CdPb₅O₆, two-dimensional (2D) nanosheet, uniaxial strain of +1% in the sheet plane, transverse to the shortest primitive vector by DFT-PBEsol => lattice parameter a 4.225 angstrom, b lattice parameter 11.60 angstrom, average nearest-neighbor distance 2.252 angstrom, thickness between the outermost atoms 2.499 angstrom, distance from lead to the closest atom in its first coordination shell 2.277 angstrom, maximum first-shell Pb–neighbour separation r_max 2.367 angstrom
CdGe₂SiS₅ (space group Cm, No. 8) by DFT-PBE => lattice parameter a 11.71 angstrom, b lattice parameter 5.346 angstrom, cell parameter along the c axis 8.255 angstrom, crystal density 3.961 g/cm^3, average nearest-neighbor distance 2.394 angstrom, angle β between the conventional lattice vectors a and c 133.7 °
TiMoPt₂Ni₂ (space group C2/m, No. 12), biaxial ε_∥ = -1%, (001) plane by DFT-PBE => lattice parameter a 8.702 angstrom, b lattice parameter 2.733 angstrom, cell parameter along the c axis 7.673 angstrom, crystal density 12.93 g/cm^3, average nearest-neighbor distance 2.632 angstrom, distance from titanium to the closest atom in its first coordination shell 2.687 angstrom
Sn₂Si₄C₅Ge (space group P3m1, No. 156) by DFT-PBE => lattice parameter a 3.380 angstrom, cell parameter along the c axis 17.00 angstrom, crystal density 4.762 g/cm^3, average nearest-neighbor distance 1.988 angstrom, distance from silicon to the closest atom in its first coordination shell 1.884 angstrom, maximum first-shell Si–neighbour separation r_max 2.039 angstrom
HfZrTi₄N₆ (space group C2/m, No. 12), uniaxial strain ε = +2.4% along [001] by DFT (r2SCAN) => lattice parameter a 15.88 angstrom, b lattice parameter 3.069 angstrom, cell parameter along the c axis 5.469 angstrom, crystal density 7.239 g/cm^3, average nearest-neighbor distance 2.160 angstrom, distance from zirconium to the closest atom in its first coordination shell 2.245 angstrom
ordered W₀.₅Mo₀.₅O₃ (space group P4/n, No. 85) by DFT-PBEsol => lattice parameter a 5.211 angstrom, cell parameter along the c axis 7.940 angstrom, crystal density 5.789 g/cm^3, average nearest-neighbor distance 1.816 angstrom
Pb₃ZrTi₂O₉ (space group Pmm2, No. 25) by DFT-PBEsol => lattice parameter a 3.958 angstrom, b lattice parameter 11.77 angstrom, cell parameter along the c axis 4.290 angstrom, crystal density 7.915 g/cm^3, average nearest-neighbor distance 2.017 angstrom
ordered CsCl₀.₆Br₀.₄ (space group Cmmm, No. 65), uniaxial strain ε = -1% along [010] by DFT-PBEsol => lattice parameter a 5.898 angstrom, b lattice parameter 28.97 angstrom, cell parameter along the c axis 4.154 angstrom, crystal density 4.355 g/cm^3, average nearest-neighbor distance 3.544 angstrom, distance from chlorine to the closest atom in its first coordination shell 3.491 angstrom
ordered Sn₀.₅Si₀.₅O₂ (space group F-43m, No. 216) by DFT-PBEsol => lattice parameter a 8.131 angstrom, crystal density 2.605 g/cm^3, average nearest-neighbor distance 1.661 angstrom
YScInN3 (space group P-3m1), +2% biaxial strain in the (0001) plane by DFT-PBE => lattice parameter a 3.410 angstrom, cell parameter along the c axis 16.08 angstrom, crystal density 5.962 g/cm^3, average nearest-neighbor distance 2.365 angstrom, distance from nitrogen to the closest atom in its first coordination shell 2.308 angstrom, maximum first-shell N–neighbour separation r_max 2.432 angstrom
ordered Hf₀.₅Zr₀.₅S₂, two-dimensional (2D) nanosheet by DFT-PBE => lattice parameter a 3.675 angstrom, b lattice parameter 6.362 angstrom, average nearest-neighbor distance 2.562 angstrom, thickness between the outermost atoms 2.894 angstrom, distance from sulfur to the closest atom in its first coordination shell 2.558 angstrom, maximum first-shell S–neighbour separation r_max 2.576 angstrom
Pt4GeSi3 (space group Pm), -2.4% biaxial strain in the (100) plane by DFT-PBE => lattice parameter a 5.879 angstrom, b lattice parameter 3.571 angstrom, cell parameter along the c axis 5.887 angstrom, crystal density 12.59 g/cm^3, average nearest-neighbor distance 2.443 angstrom, distance from platinum to the closest atom in its first coordination shell 2.427 angstrom
SnSiGeAs₄ (space group P2, No. 3), biaxial ε_∥ = -1.5%, (001) plane by DFT-PBE => lattice parameter a 5.358 angstrom, b lattice parameter 11.17 angstrom, cell parameter along the c axis 5.747 angstrom, crystal density 5.013 g/cm^3, average nearest-neighbor distance 2.468 angstrom, distance from germanium to the closest atom in its first coordination shell 2.488 angstrom
FeCoSi (space group P-3m1, No. 164), biaxial ε_∥ = -1.2%, (0001) plane by DFT-PBE => lattice parameter a 3.898 angstrom, cell parameter along the c axis 4.906 angstrom, crystal density 7.349 g/cm^3, average nearest-neighbor distance 2.376 angstrom, distance from silicon to the closest atom in its first coordination shell 2.357 angstrom, maximum first-shell Si–neighbour separation r_max 2.866 angstrom
ZrTaCN (space group P4/mmm, No. 123), uniaxial strain ε = -0.8% along [001] by DFT (r2SCAN) => lattice parameter a 3.192 angstrom, cell parameter along the c axis 4.539 angstrom, crystal density 10.71 g/cm^3, average nearest-neighbor distance 2.257 angstrom, distance from carbon to the closest atom in its first coordination shell 2.257 angstrom, maximum first-shell C–neighbour separation r_max 2.269 angstrom
ZrTa₃Nb₄N₈ (space group P3m1, No. 156) by DFT-PBE => lattice parameter a 2.998 angstrom, cell parameter along the c axis 22.36 angstrom, crystal density 10.66 g/cm^3, average nearest-neighbor distance 2.212 angstrom, distance from niobium to the closest atom in its first coordination shell 2.182 angstrom, maximum first-shell Nb–neighbour separation r_max 2.237 angstrom